DFT results

r2SCAN meta-GGA gives Pb$_3$Sn$_3$S$_4$Se$_2$ (P3m1, #156) (-1% [0001] uniaxial strain) a lowest zone-centre optic mode frequency (negative when imaginary) of -39.98 cm^-1.

DFT (PBEsol) predicts that B$_2$NP (R3m, #160) has a lowest zone-centre optic mode frequency (negative when imaginary) of 190.9 cm^-1.

DFT (PBEsol) predicts that Y$_2$ScZrP$_4$ (P2/m, #10) has a lowest zone-centre optic mode frequency (negative when imaginary) of 123.1 cm^-1, a λ of 0.217 and a mean free path of electrons at 300 K of 13.79 nm.

HSE06 hybrid DFT gives CaIn$_2$SnO$_6$ (R3, #146) a lowest zone-centre optic mode frequency (negative when imaginary) of 135.4 cm^-1.

DFT (PBEsol) gives Nb$_2$CuCS$_2$ (P3m1, #156) (external pressure of 5 GPa) a lowest zone-centre optic mode frequency (negative when imaginary) of 102.0 cm^-1.

DFT (PBEsol) gives ScZnInO4 (Imma) a lowest zone-centre optic mode frequency (negative when imaginary) of 78.32 cm^-1, a relative permittivity ε$_r$ (electronic contribution, averaged over directions) of 4.574, an average κ$_L$ at 300 K of 13.43 W/(m K), an average lattice thermal conductivity of the isotopically pure crystal at 300 K of 13.52 W/(m K) and a long-wavelength index of refraction (isotropic average) of 2.139.

r2SCAN meta-GGA predicts that BaPbBO$_3$Br (P3, #143) (biaxially strained by +2.4% in the (0001) plane, cell otherwise fixed) has a lowest zone-centre optic mode frequency (negative when imaginary) of 50.35 cm^-1, a relative permittivity ε$_r$ (electronic contribution, averaged over directions) of 3.056, a long-wavelength index of refraction (isotropic average) of 1.748 and a double refraction (n$_e$ − n$_o$) of -0.043.

r2SCAN meta-GGA gives Au$_5$Ag (Cmmm, #65) (+1% [010] uniaxial strain) a lowest zone-centre optic mode frequency (negative when imaginary) of 56.68 cm^-1.

rVV10 predicts that tetraphosphorus triselenide (Pnma, #62) (same cell size and shape as As$_4$Se$_3$) has a lowest zone-centre optic mode frequency (negative when imaginary) of 22.57 cm^-1.

Stillinger-Weber (force field) predicts that ZnSe (R3m) (-1% biaxial strain in the (0001) plane) has a lowest zone-centre optic mode frequency (negative when imaginary) of 53.07 cm^-1.

HSE06 hybrid DFT predicts that RbKZnSn (P2$_1$/m, #11) (ε$_{biax}$ = +3.6% in the (001) plane) has a lowest zone-centre optic mode frequency (negative when imaginary) of 39.62 cm^-1.

DFT (PBEsol) gives Mg$_2$SrWO$_6$ (C2/m, #12) a lowest zone-centre optic mode frequency (negative when imaginary) of -57.18 cm^-1, a relative permittivity ε$_r$ (electronic contribution, averaged over directions) of 4.032 and a long-wavelength index of refraction (isotropic average) of 2.008.

vdW-DF2 gives CuScSe$_2$ (Pmm2, #25) (external pressure of 0.5 GPa) a lowest zone-centre optic mode frequency (negative when imaginary) of 100.9 cm^-1.

r2SCAN meta-GGA gives Hf2TiSiC4 (P3m1) a lowest zone-centre optic mode frequency (negative when imaginary) of 52.82 cm^-1, an average κ$_L$ at 300 K of 33.28 W/(m K), an in-plane (⊥ c) lattice thermal conductivity at 300 K of 45.30 W/(m K), a lattice thermal conductivity parallel to c (300 K) of 9.235 W/(m K) and an average lattice thermal conductivity of the isotopically pure crystal at 300 K of 34.38 W/(m K).

DFT (PBEsol) gives ScHfNbO$_6$ (P$\bar{3}$1c, #163) a lowest zone-centre optic mode frequency (negative when imaginary) of 32.37 cm^-1, a relative permittivity ε$_r$ (electronic contribution, averaged over directions) of 5.388, a long-wavelength index of refraction (isotropic average) of 2.321 and a double refraction (n$_e$ − n$_o$) of -0.264.

SevenNet-0 (machine-learned potential) predicts that MgNbIrZn (F-43m) has a lowest zone-centre optic mode frequency (negative when imaginary) of 46.08 cm^-1.